Simulation summary

m-hafnium oxide, complex formed by Hf-site Ta and Hf-site Ca, charge -2, spin 1/2, about C1 symmetry, nucleus: O with 1 Ta at 2.04 Å and 2 Hf at 2.06 to 2.12 Å, 2.04 Å from the atom with the most spin | HSE06 | a_iso(¹⁷O) 3.57 MHz | anisotropic part b of the ¹⁷O hyperfine interaction (A∥ = a_iso + 2b) -3.41 MHz | net unpaired spin inside the atomic Voronoi polyhedron 0.038 electrons | spin-up minus spin-down p occupation in the atom's PAW sphere 0.004 electrons